Computed values

- β-Ga2O3 in C2/m, No. 12, Cl–Li complex (Cl_O–Li_Ga), charge 0, spin 1/2, on the Ga site with 4 O at a mean 1.84 Å and the O site with 3 Ga at a mean 1.91 Å, about C1 symmetry, nucleus: Li with 3 O at 1.78 to 1.88 Å and 1 Cl at 2.27 Å, part of the defect, 1.88 Å from the atom with the most spin: PBEsol on HSE06 geometries a_iso(⁷Li) -2.70 MHz, anisotropic ⁷Li hyperfine constant b (A∥ = a + 2b) 2.06 MHz, spin density integrated over the atom's Voronoi cell -0.003 electrons